| Crystal | Space group | Case | Theory | Result | experiment |
|---|---|---|---|---|---|
| AlYZn4 | P6/mmm, #191 | - | optPBE-vdW | density of states within about 0.2 eV of the Fermi level 0.339 states/eV per atom | - |
| ZrS2 | P63mc | +3% uniaxial strain along [11-20] | rVV10 | calculated band gap 0.9 eV | unstrained ZrS2 (1T, P-3m1): band gap = 1.68 eV |